compound  symmetry  method  result
RbGd₂Ag₃Te₅  Cmcm  r²SCAN+rVV10  largest spin moment within a sphere 7.02 μB; best other order less best altermagnet -1.4 meV per magnetic atom
KNa₂CrF₆  P2₁/c  HSE06  calculated least direct gap 6.06 eV